BSE on r2SCAN run on Sr3Sc4O9 (space group R3) finished: O K-edge XLD = 0.74 Mb, energy of the first O K-edge peak below the conduction band minimum (BSE) = -0.2 eV
BSE on r2SCAN run on La2O2Te (space group P-3m1) finished: O K-edge XLD = 1.42 Mb, energy of the first O K-edge peak below the conduction band minimum (BSE) = 0.5 eV
BSE on r2SCAN run on LiAsF6·3H2O (space group P6_3mc) finished: O K-edge XLD = 5.11 Mb, energy of the first O K-edge peak below the conduction band minimum (BSE) = -0.1 eV
BSE on r2SCAN run on SbB3O6 (space group C2) finished: O K-edge XLD = 2.11 Mb, energy of the first O K-edge peak below the conduction band minimum (BSE) = 1.7 eV
BSE on r2SCAN run on InNbO4 (space group P2/c) finished: O K-edge XLD = 2.64 Mb, energy of the first O K-edge peak below the conduction band minimum (BSE) = 1.5 eV
BSE on r2SCAN run on KCuO (space group I4/mmm) finished: O K-edge XLD = 1.79 Mb, energy of the first O K-edge peak below the conduction band minimum (BSE) = 0.8 eV
BSE on r2SCAN run on KHoO2 (space group R-3m) finished: O K-edge XLD = 1.70 Mb, energy of the first O K-edge peak below the conduction band minimum (BSE) = 0.2 eV
BSE on r2SCAN run on SrPt3O6 (space group Cmmm) finished: O K-edge XLD = 4.52 Mb, energy of the first O K-edge peak below the conduction band minimum (BSE) = 0.0 eV
BSE on r2SCAN run on orthorhombic CaTiO3 (space group Pnma) finished: O K-edge XLD = 1.27 Mb, energy of the first O K-edge peak below the conduction band minimum (BSE) = 0.4 eV
BSE on r2SCAN run on ilmenite-type ZnGeO3 finished: O K-edge XLD = 1.03 Mb, energy of the first O K-edge peak below the conduction band minimum (BSE) = -1.2 eV
BSE on r2SCAN run on brownmillerite Sr2In2O5 (space group Ima2) finished: O K-edge XLD = 0.94 Mb, energy of the first O K-edge peak below the conduction band minimum (BSE) = -4.2 eV
BSE on r2SCAN run on Ho2O2(SO4) (space group C2/c) finished: O K-edge XLD = 3.11 Mb, energy of the first O K-edge peak below the conduction band minimum (BSE) = 1.8 eV
BSE on r2SCAN run on perovskite HoScO3 finished: O K-edge XLD = 1.18 Mb, energy of the first O K-edge peak below the conduction band minimum (BSE) = 1.2 eV
BSE on r2SCAN run on ordered Ba0.5Ca0.5TiO3 (space group I4mm) finished: O K-edge XLD = 0.95 Mb, energy of the first O K-edge peak below the conduction band minimum (BSE) = 0.3 eV
BSE on r2SCAN run on Sr2Mg(BO3)2 (space group C2/m) finished: O K-edge XLD = 4.25 Mb, energy of the first O K-edge peak below the conduction band minimum (BSE) = 2.0 eV
BSE on r2SCAN run on KCdZn2(BO3)2F (space group P-31c) finished: O K-edge XLD = 2.90 Mb, energy of the first O K-edge peak below the conduction band minimum (BSE) = -0.4 eV
BSE on r2SCAN run on CuNbO3 (space group C2/m) finished: O K-edge XLD = 1.51 Mb, energy of the first O K-edge peak below the conduction band minimum (BSE) = 0.5 eV
BSE on r2SCAN run on CeAgPO (space group R-3m) finished: O K-edge XLD = 0.88 Mb, energy of the first O K-edge peak below the conduction band minimum (BSE) = -0.2 eV
BSE on r2SCAN run on BaSb2O6 (space group P-31m) finished: O K-edge XLD = 2.24 Mb, energy of the first O K-edge peak below the conduction band minimum (BSE) = 0.8 eV
BSE on r2SCAN run on BaSrMgWO6 (space group F-43m) finished: O K-edge XLD = 0.00 Mb, energy of the first O K-edge peak below the conduction band minimum (BSE) = 2.0 eV
BSE on r2SCAN run on AlPO4 (space group I-4) finished: O K-edge XLD = 0.48 Mb, energy of the first O K-edge peak below the conduction band minimum (BSE) = 0.5 eV
BSE on r2SCAN run on ordered Mg0.8Zn0.2O (space group I4/m) finished: O K-edge XLD = 0.69 Mb, energy of the first O K-edge peak below the conduction band minimum (BSE) = -0.4 eV
BSE on r2SCAN run on AgBiCr2O8 (space group I-4) finished: O K-edge XLD = 0.81 Mb, energy of the first O K-edge peak below the conduction band minimum (BSE) = 1.3 eV
BSE on r2SCAN run on Mg2Ge3O8 (space group C2/m) finished: O K-edge XLD = 2.67 Mb, energy of the first O K-edge peak below the conduction band minimum (BSE) = 0.3 eV